First-principles data

Task: estimate the LC-ωPBE result for an O vacancy near the interface of SiO2 on Si(001) (5.9 Å into the amorphous SiO2 from interface 1, total charge 0, reaction: Si-Si + a free H atom → Si• + H-Si, or a bridge of H) (remark: one path at one site in one model; an end point may not be fully relaxed; may include a change elsewhere in the stack; not checked against measurements).
Answer: FS energy w.r.t. neutral site + H atom at infinite separation -0.77 eV